[r²SCAN] NaCuF3 (space group C2/c, monoclinic): maximum on-site magnetic moment = 0.75 μ_B, magnetisation μ_0M = 0.00 T, ferromagnetic stabilization energy relative to the lowest competing magnetic order = -32 meV per magnetic atom
[GGA-PBE] Cs3KSiS4 (space group P21, monoclinic), spin polarisation off: V/N = 37.1 Å³ per atom
[r²SCAN] CsAuS (space group Cmcm, orthorhombic): density = 5.90 g/cm^3, energy above the lowest-energy combination of other phases = -30 meV atom⁻¹, cohesive energy = 3.27 eV atom⁻¹
[HSE] PbThF6 (space group I41/a, tetragonal): theoretical energy gap = 6.28 eV
[r²SCAN+rVV10] Eu(OH)Cl (space group R3m, rhombohedral): V/N = 17.7 Å³ per atom
[r²SCAN] LaMoAsH (space group P4/nmm): V/N = 17.9 Å³ per atom
[r²SCAN] Ag3BS3 (space group R3c, rhombohedral): formation energy from the elements = -0.24 eV atom⁻¹
[HSE] RbVF3 (space group Pm-3m): theoretical smallest valence-to-conduction band separation at the same k-point = 4.36 eV